Simulation summary

Task: estimate the PBE result for InAl2P3 (P3m1, #156) (+2.4% shear, axes [0001] and [1-100]).
Answer: theoretical direct gap Eg,dir 1.739 eV